Compound; Symmetry; Case; Method; Remark; Result
Mo3Ir2NiSi3; P3m1, No. 156; -; PET-OMat-S (machine-learned potential); -; "C44 41.65 GPa; ν (Hill average) 0.418; vL (polycrystal) 4.912 km s⁻¹; aggregate shear-wave velocity VS 1.840 km s⁻¹; Debye temperature ΘD from the average sound velocity 246.0 K"
Mn6CN2; P-31m; at 10 GPa; MACE-MPA-0 (machine-learned potential); -; "C44 128.8 GPa; ν (Hill average) 0.289; vL (polycrystal) 6.719 km s⁻¹; aggregate shear-wave velocity VS 3.662 km s⁻¹; Debye temperature ΘD from the average sound velocity 591.5 K"
La2RhIn4Si2; I4/mmm, No. 139; -; MACE-MPA-0 (machine-learned potential); -; "C44 35.58 GPa; ν (Hill average) 0.266; vL (polycrystal) 4.114 km s⁻¹; aggregate shear-wave velocity VS 2.321 km s⁻¹; Debye temperature ΘD from the average sound velocity 266.1 K"
CoV3Ge2; P3m1, No. 156; -; PET-OMat-S (machine-learned potential); -; "C44 35.15 GPa; ν (Hill average) 0.384; vL (polycrystal) 5.442 km s⁻¹; aggregate shear-wave velocity VS 2.365 km s⁻¹; Debye temperature ΘD from the average sound velocity 336.3 K"
Pb2La2ZnW2O12; R-3, No. 148; -; CHGNet 0.3.0 (machine-learned potential); -; "C44 29.53 GPa; ν (Hill average) 0.336; vL (polycrystal) 3.535 km s⁻¹; aggregate shear-wave velocity VS 1.757 km s⁻¹; Debye temperature ΘD from the average sound velocity 245.0 K"
VMo3; Fm-3m, No. 225; external pressure of 5 GPa; optB88-vdW; -; "C44 86.58 GPa; ν (Hill average) 0.321; vL (polycrystal) 6.597 km s⁻¹; aggregate shear-wave velocity VS 3.386 km s⁻¹; Debye temperature ΘD from the average sound velocity 458.2 K"
Rb2CaF2I2; I4/mmm, No. 139; -; SevenNet-0 (machine-learned potential); -; "C44 5.98 GPa; ν (Hill average) 0.267; vL (polycrystal) 2.750 km s⁻¹; aggregate shear-wave velocity VS 1.550 km s⁻¹; Debye temperature ΘD from the average sound velocity 162.3 K"
Al4NPAs2; P3m1, No. 156; -; PET-OMAD-S (machine-learned potential); -; "C44 34.42 GPa; ν (Hill average) 0.352; Vickers hardness HV from an empirical formula 4.297 GPa; vL (polycrystal) 6.126 km s⁻¹; aggregate shear-wave velocity VS 2.927 km s⁻¹; Debye temperature ΘD from the average sound velocity 367.8 K"
CoAl8; I4/mmm; -; EAM (force field); doubtful: the cell is unstable against strain in DFT; "C44 43.50 GPa; ν (Hill average) 0.317; vL (polycrystal) 6.553 km s⁻¹; aggregate shear-wave velocity VS 3.389 km s⁻¹; Debye temperature ΘD from the average sound velocity 448.9 K"
Ca5Cd4Al; P4/mmm, No. 123; -; PET-OMAD-S (machine-learned potential); -; "C44 32.75 GPa; ν (Hill average) 0.270; vL (polycrystal) 3.853 km s⁻¹; aggregate shear-wave velocity VS 2.164 km s⁻¹; Debye temperature ΘD from the average sound velocity 240.9 K"
Cr4Co2CAs; P-3m1; -; PET-OMat-S (machine-learned potential); -; "C44 70.55 GPa; ν (Hill average) 0.364; vL (polycrystal) 5.979 km s⁻¹; aggregate shear-wave velocity VS 2.761 km s⁻¹; Debye temperature ΘD from the average sound velocity 413.2 K"
LiCd2GaSe4; I-4, No. 82; -; MACE-MPA-0 (machine-learned potential); -; "C44 21.62 GPa; ν (Hill average) 0.309; vL (polycrystal) 3.464 km s⁻¹; aggregate shear-wave velocity VS 1.819 km s⁻¹; Debye temperature ΘD from the average sound velocity 202.1 K"
Np2Rh2Al; P4/mbm, No. 127; -; PET-OMat-S (machine-learned potential); -; "C44 31.71 GPa; ν (Hill average) 0.401; vL (polycrystal) 3.550 km s⁻¹; aggregate shear-wave velocity VS 1.443 km s⁻¹; Debye temperature ΘD from the average sound velocity 179.7 K"
Zr2MnPt9; P4/mmm, No. 123; -; SevenNet-l3i5 (machine-learned potential); -; "C44 73.94 GPa; ν (Hill average) 0.360; vL (polycrystal) 4.207 km s⁻¹; aggregate shear-wave velocity VS 1.970 km s⁻¹; Debye temperature ΘD from the average sound velocity 260.2 K"
Co4RuNi; P-6m2, No. 187; -; MACE-MPA-0 (machine-learned potential); -; "C44 85.77 GPa; ν (Hill average) 0.288; vL (polycrystal) 6.035 km s⁻¹; aggregate shear-wave velocity VS 3.295 km s⁻¹; Debye temperature ΘD from the average sound velocity 484.6 K"
Mg4ZrAg5; P4/mmm, No. 123; -; SevenNet-0 (machine-learned potential); -; "C44 30.10 GPa; ν (Hill average) 0.408; vL (polycrystal) 3.631 km s⁻¹; aggregate shear-wave velocity VS 1.433 km s⁻¹; Debye temperature ΘD from the average sound velocity 181.3 K"